First-principles data

1. clean W(110) vs. amorphous HfO2 with 6.7 OH/nm², initial uptake of tetrakis(dimethylamido)hafnium after the inhibitor benzaldehyde (100 Pa; a full layer wherever it stays), partial pressure of the precursor: 10 Pa: transition-state theory on r2SCAN+rVV10 (no better than guessing on published processes) (remark: this method missed its lab check on sticking probabilities; first steps on ideal surfaces, not a film's selectivity; one patch of a glass that a learned potential made; this approach missed its lab check on selectivity; uptake on W(110) may be too high) log10 of the uptake rate on W(110) over that on HfO2 (150 °C) -4.4, log10 of the uptake rate on W(110) over that on HfO2 (250 °C) -5.6, log10 of the uptake rate on W(110) over that on HfO2 (350 °C) -6.4